First-principles data

According to HSE06, interstitial hydrogen adjacent to a scandium-on-aluminum substitution in aluminum nitride (AlN) (most stable geometry for each charge state) (remark: not checked against measurements) has a relaxation volume of the defect with charge -1, electron chemical potential at the VBM of 10.7 Å³, a relaxation volume in charge state -1 with the Fermi level at the conduction band minimum of 3.7 Å³, a change in formation energy per unit tensile biaxial strain in the (001) plane for charge state -1 with the Fermi level at the valence band maximum of -306 meV/%, a strain sensitivity of the defect formation energy under [100] uniaxial tensile stress, signed minimum over orientations (q = -1, Fermi level at VBM) of -117 meV/% and a maximum strain derivative of the defect formation energy over orientations, uniaxial tension along [100], charge state -1, Fermi level at the VBM of -91 meV/%. According to r2SCAN, a nitrogen-on-oxygen substitution adjacent to a lanthanum-on-zirconium substitution in HZO (HfZrO₄) (Pc, #7) (ordered alloy, ground-state structure in each charge state) (remark: not checked against measurements) has a relaxation volume of the defect with charge +1, electron chemical potential at the VBM of 17.3 Å³ and a relaxation volume in charge state +1 with the Fermi level at the conduction band minimum of 19.3 Å³.